Calculated properties

PET-OMAD-S (machine-learned potential) predicts that CaMgAu2 (space group P4/mmm, no. 123) has a bulk modulus of 66 GPa. PET-OMat-S (machine-learned potential) gives NaTl2BiI6 (space group R3, no. 146) a bulk modulus of 11 GPa. MACE-MPA-0 (machine-learned potential) predicts that ScZn2Ga2 (space group I4/mmm) has a bulk modulus of 76 GPa. PET-MAD-S 1.6+D3(BJ) (machine-learned potential) predicts that HgZnSTe (space group P2, no. 3) has a bulk modulus of 44 GPa.